Calculated properties

* Na2ScBiSb (space group P4/nmm): PET-OMAD-S (machine-learned potential) V/N 30.0 Å3/atom
* TaNbMo2Ni12 (space group Pmm2): LDA V/N 11.4 Å3/atom
* ScAlIn2O6 (space group R3), +2.4% biaxial strain in the (10-10) plane: r2SCAN elastic strain energy 11.71 meV atom⁻¹, average in-plane stress (tensile positive) 7.104 GPa
* FePtNi6 (space group Cmcm), -0.75% biaxial strain in the (010) plane: PBEsol magnetization M 0.86 Bohr magnetons per atom
* indium gallium zinc oxide (space group R3m), ε_biax = -1.2% in the (0001) plane: PBEsol elastic strain energy 3.088 meV atom⁻¹, average in-plane stress (tensile positive) -3.469 GPa
* Cu3In2AlO6 (space group C2/m): PBEsol formation energy -1.43 eV per atom
* Sn2SbS2I3 (space group Cmcm), ε_biax = +2% in the (010) plane: rev-vdW-DF2 V/N 30.9 Å3/atom
* ScGaO3 (space group R32): r2SCAN mass density 5.023 g/cm3, mean nearest-neighbour distance 2.000 Å, unit-cell parameter a 5.165 Å, c-axis length 13.96 Å, mean Ga-site bond distance (CN = 6) 2.027 Å
* WSSe, two-dimensional (2D) nanosheet: AM05 (remark: doubtful) ionisation energy 5.14 eV
* HfZrO4 (space group I-4m2): PBE (remark: doubtful: it includes the strain energy of another functional's geometry) formation energy -3.51 eV per atom
* InAl3PAs3 (space group Cm): HSE06@PBE theoretical direct band gap 2.174 eV
* Y3TlP4 (space group Pm-3m): r2SCAN mass density 5.333 g/cm3, mean nearest-neighbour distance 2.850 Å, unit-cell parameter a 5.701 Å, mean Tl-site bond distance (CN = 6) 2.850 Å